Simulation summary

* SnGe3 (R3m): LDA mean density of states in a window of roughly ±0.2 eV centred on EF 0.091 states/eV per atom
* TiNbGeSi3 (No. 5): GGA-PBE mean density of states in a window of roughly ±0.2 eV centred on EF 0.259 states/eV per atom